First-principles data

formula & space group & system & method & remark & computed energy band gap [eV] \\
\hline
Cu$_{2}$CoPtAl$_{4}$ & Cmmm & - & r²SCAN & - & 0.00 \\
ordered CrP$_{0.5}$As$_{0.5}$ & P-6m2 & P = 3 GPa & optB88-vdW & - & 0.00 \\
Cu$_{4}$InBi & P-6m2 & P = 4 GPa & GGA-PBE & - & 0.00 \\
ordered InP$_{0.2}$As$_{0.8}$ & I-4m2 & (001) plane strained biaxially by +4.5% & HSE & doubtful: the step to a band edge, which was taken from another method's bands, may not hold here & 0.00 \\
LiAgTa$_{2}$O$_{6}$ & R3 & -1.5% biaxial (0001) strain at constant perpendicular cell length & HSE06@PBE & - & 4.13 \\
ordered Hf$_{0.25}$Zr$_{0.75}$O$_{2}$ & P-4m2 & (110) plane strained biaxially by -0.8% & GGA-PBEsol & - & 4.06 \\
Na3AgH4O4 & Cm & -2.25% uniaxial strain along [010], other dimensions held & HSE06@PBE & - & 2.80 \\
Sn$_{2}$ZnSe$_{3}$ & I4/mmm & keeping the Pb$_{2}$ZnSe$_{3}$ lattice & rev-vdW-DF2 & - & 0.00 \\